Calculated properties

1. monoclinic O₂H₄I₃Cl in Pm, no. 6: r²SCAN+D4 volume 23.8 Å³ per atom
2. tetragonal LaAuSi in I4̄m2, no. 119: r²SCAN formation energy -0.90 eV per atom
3. cubic Fe₃PtC in Pm3̄m, no. 221: r²SCAN calculated band gap 0.00 eV
4. monoclinic Cu₂BI₅ in C2, no. 5: HSE06+D3 calculated band gap 3.01 eV
5. rhombohedral ordered K₁.₅Na₀.₅O in R3̄m, no. 166: HSE calculated least direct gap 3.19 eV, density 2.38 g/cm³, energy above competing phases 28 meV/atom
6. Y2Hf2O7 in Ama2: r²SCAN volume 12.9 Å³ per atom
7. triclinic AuTcCl₆ in P1̄, no. 2: r²SCAN magnetic moment 0.00 μB per atom
8. monoclinic KGeOsO₅ in C2/c, no. 15: r²SCAN density 6.01 g/cm³, cohesive energy 4.90 eV/atom
9. cubic LiLaAgZn in F4̄3m, no. 216: r²SCAN magnetic moment 0.00 μB per atom
10. rhombohedral Li₅Te₂I in R3m, no. 160: HSEsol calculated least direct gap 3.73 eV, density 3.54 g/cm³
11. monoclinic Na₂CoP₂O₇ in C2/c, no. 15: r²SCAN formation energy -2.22 eV per atom
12. orthorhombic CsRbLu₂O₄ in Pnma, no. 62: r²SCAN+U ΔSCF, scaled to measurement energy of Eu²⁺'s lowest 4f-5d absorption 2.64 eV, energy of Eu²⁺'s 5d-4f emission 1.76 eV
13. monoclinic ZnAl₂SiP₄ in Pc, no. 7: HSE calculated band gap 2.15 eV
14. monoclinic MnCrO₂(OH)₂ in Cc, no. 9: r²SCAN+U volume 8.1 Å³ per atom
15. K2CO3 in P-62m: r²SCAN formation energy -1.89 eV per atom; vs measured: K2CO3 (P21/c): formation enthalpy = -1150.2 kJ/mol (powder, 298.15 K, solution calorimetry)
16. tetragonal Cs₂PdF₅ in P4/mmm, no. 123: HSE magnetic moment 0.00 μB per atom
17. rhombohedral CsLiHg₂S₃ in R3m, no. 160: G0W0 with spin-orbit coupling calculated band gap 1.57 eV
18. Sr3Zn2As4 in C2/m: r²SCAN+rVV10 volume 24.6 Å³ per atom
19. hexagonal Li₄Ba₃N in P6₃/m, no. 176: r²SCAN volume 35.5 Å³ per atom
20. rhombohedral Hf₃Mo₃Ir₂ in R32, no. 155: r²SCAN density 14.69 g/cm³, cohesive energy 6.66 eV/atom, states at Fermi level 0.75 per eV per atom
21. triclinic NbTe₂I₂ in P1̄, no. 2, spin-unpolarized: r²SCAN+rVV10 density 5.97 g/cm³, cohesive energy 3.41 eV/atom
22. trigonal LiCrSe₂ in P3̄m1, no. 164, double counting: following, kelvin: 600: PBEsol+DMFT at 600 K, paramagnetic gap of the paramagnet by DMFT 1.1 eV, paramagnet's largest lasting local moment along one axis by DMFT 3.2 μB, largest instantaneous local moment along one axis by DMFT 3.40 μB
23. orthorhombic BaInAlSe₄ in Ama2, no. 40: r²SCAN+rVV10 volume 29.9 Å³ per atom
24. SrLu2Te4 in C2/m: r²SCAN+rVV10 formation energy -1.68 eV per atom
25. rhombohedral Mg₂MnWO₆ in R3, no. 146: r²SCAN+U density 5.88 g/cm³, energy above competing phases 31 meV/atom
26. monoclinic RbMo₂Br₄Cl₃ in P2/c, no. 13: r²SCAN+rVV10 calculated band gap 2.09 eV
27. orthorhombic RbRaBr₃ in Pnma, no. 62: r²SCAN volume 39.0 Å³ per atom
28. Mo2ZnN in P63mc: r²SCAN density 8.92 g/cm³, cohesive energy 4.58 eV/atom, states at Fermi level 0.56 per eV per atom
29. cubic TaZn in Pm3̄m, no. 221: r²SCAN magnetic moment 0.00 μB per atom
30. tetragonal Sc₂Hf₂ZrPt₅ in P4/mmm, no. 123: r²SCAN volume 18.2 Å³ per atom
31. tetragonal Mn₂CoNiSb₂ in P4̄m2, no. 115: GGA-PBE density 7.78 g/cm³, energy above competing phases 10 meV/atom, cohesive energy 3.96 eV/atom, states at Fermi level 0.39 per eV per atom
32. tetragonal PrCr₂Si₂C in P4/mmm, no. 123: GGA-PBE (remark: 4f moments left out) magnetic moment 0.26 μB per atom